{"formula": "SrNiPdSn", "sg": "P-6m2", "xc": "r2SCAN", "density [g/cm³]": 6.723, "mean distance to the nearest neighbour [Å]": 2.725, "lattice constant a [Å]": 4.479, "lattice constant c [Å]": 10.56, "mean distance from the Sn site to its 6 nearest neighbours [Å]": 2.625}
{"formula": "CaNiO2", "sg": "P4/mmm, No. 123", "case": "at 4 gigapascals", "xc": "PBEsol+SOC", "density of states within about 0.2 eV of the Fermi level [states/eV per atom]": 0.602, "largest orbital moment on one atom, in size [μB]": 0.053}
{"formula": "Al2GaSe3", "sg": "C2/m, No. 12", "xc": "LDA", "hole mass (harmonic mean over directions) [m_e]": 0.730}
{"formula": "Ge2SnTiO6", "sg": "Fm-3m, No. 225", "xc": "HSE06", "theoretical band gap [eV]": 3.10}